Compound	System	Functional	Shortest bond length Si-F [Å]	Longest bond length Si-F [Å]	Bond length Si-N (to the surface) [Å]	Height above the adsorbate-free surface's top heavy atom [Å]
Si(100)-(2×1):H,NH2 with one of each on every dimer and all NH2 along the same edge of the row	Si atom (bonded to 4 F, and to N of the surface) of intact adsorbed SiF4, at a coverage of 0.85/nm²	r2SCAN+rVV10	1.60	1.61	2.00	0.9